YFe₄As₂ [P4₂/mnm] by r²SCAN -> local magnetic moment on Y -0.14 μ_B, local magnetic moment on Fe 2.79 μ_B
Ti5Ta2Pd [Fmm2] by r²SCAN -> local magnetic moment on Ta -0.06 μ_B
RbCu2OsCl8 [P-1] by r2SCAN+U+rVV10 -> local magnetic moment on Cu 0.24 μ_B, local magnetic moment on Os 1.27 μ_B
VCoNiIr [Pmmm] by r²SCAN -> local magnetic moment on V -0.87 μ_B, local magnetic moment on Co 1.49 μ_B, local magnetic moment on Ni 0.22 μ_B, local magnetic moment on Ir 0.24 μ_B
Sr₄CoO₆ [R3̄c] by r2SCAN+U -> local magnetic moment on Co 1.18 μ_B, local magnetic moment on O -0.04 μ_B
KMnRhCl6 [P312] by r2SCAN+U+rVV10 -> local magnetic moment on Mn 4.49 μ_B
Cs₃Na₂HgF₉ [P3̄m1] by r²SCAN -> local magnetic moment on Hg 0.50 μ_B
Sc₃CoZn₂ [P4/mmm] by r²SCAN -> local magnetic moment on Co 1.40 μ_B